Simulation summary

DFT-r2SCAN run on B6P (boron subphosphide) [Pmna] finished: total magnetic moment per atom = 0.00 Bohr magnetons per atom
DFT-r2SCAN run on ordered In0.4Al0.6N [P63mc] finished: enthalpy of formation = -0.89 eV atom⁻¹
r2SCAN+rVV10 run on PtOF2 [C2/m] finished: mean atomic volume = 12.3 Å^3/atom
DFT-HSE06 run on AgHf2O3(BO3) [P21/c] finished: computed band gap = 3.12 eV
r2SCAN+U run on AlWO4 [P-1] finished: compression modulus = 249 GPa
DFT-r2SCAN run on scandium aluminate perovskite [Pnma] finished: enthalpy of formation = -3.43 eV atom⁻¹
r2SCAN+U run on SrCu3O4 [Pmmm] finished: shear modulus G = 44 GPa, modulus of elasticity = 119 GPa
DFT-r2SCAN run on Mn2AsTe [I4/mmm] finished: enthalpy of formation = -0.44 eV atom⁻¹
DFT-r2SCAN run on CsAgBr2 [Cmcm] finished: theoretical density = 4.84 g/cm3, formation energy with respect to competing phases = -1 meV atom⁻¹, atomization energy per atom = 2.82 eV atom⁻¹
r2SCAN+rVV10 run on FeBSe3 [C2/m] finished: FM stabilisation energy against the most favourable competing order = -5 meV per magnetic atom
DFT-r2SCAN run on La4CoFeTi2Ge2N6 [P-4m2] finished: mean atomic volume = 15.9 Å^3/atom
DFT-r2SCAN run on Sr3CuNbN4 [P-1], no spin finished: enthalpy of formation = -0.96 eV atom⁻¹
DFT-r2SCAN run on Ta2W3Mo2 [R-3m] finished: shear modulus G = 120 GPa, modulus of elasticity = 313 GPa
DFT-r2SCAN run on Cr3Fe3Ge2C [Amm2] finished: total magnetic moment per atom = 0.00 Bohr magnetons per atom
r2SCAN+rVV10 run on Ag2TaNbTe5 [Cmc21] (remark: the magnetic order is undecided) finished: largest atomic magnetic moment = 0.16 μB, magnetic polarization J = 0.01 T, unsigned degree of spin polarisation at EF = 4 %, FM stabilisation energy against the most favourable competing order = 1 meV per magnetic atom
PBEsol+DMFT at 600 K with a fixed double counting, paramagnetic run on SrCo2Rh3 [P6/mmm], double counting: fixed, bands: pbesol, kelvin: 600 finished: paramagnetic DMFT band gap = 0.0 eV, DMFT mass enhancement = 2.83, linear specific-heat coefficient γ (DMFT, per f.u.) = 82.6 mJ/(mol K²), maximum persistent local magnetic moment along one axis in the paramagnetic state (DMFT) = 1.35 μB, largest instantaneous local magnetic moment along one axis from DMFT = 1.81 μB